{"compound": "bare Cu(111)", "system": "surface Cu atom (bonded to H and 9 Cu, and to Al of the adsorbate; 0.1 Å above the adsorbate-free surface's top heavy atom; one of 2 alike) beside reacted AlH3(NMe3) (split into C3H11AlN (on Cu) and H (on Cu)), coverage 1.14 per nm²", "method": "RPBE ΔSCF on r2SCAN+rVV10 geometries", "remark": "its lab check passed, but had no case like this; other products may be lower", "Fermi-referenced Cu 2p3/2 XPS binding energy calibrated to a single measured peak [eV]": 933.12, "Cu 2p3/2 relative binding energy (substrate line set to zero) [eV]": 0.31}